With GGA-PBEsol, we obtain for c-boron nitride (under 2 GPa) an a of 3.601 angstrom, a crystallographic density Dx of 3.530 g cm⁻³, a mean NN distance of 1.559 angstrom, a shortest B–X distance (X in the first shell) of 1.559 angstrom, a distance from B to its farthest first-shell neighbor of 1.559 angstrom and a volumetric strain of -0.513 %. In experiments on BN (cubic (borazon), F-43m) at ambient pressure, the density is 3.45 g/cm³ (single crystal). In experiments on BN (cubic (fcc), F-43m) at ambient pressure, a = 3.615 Å.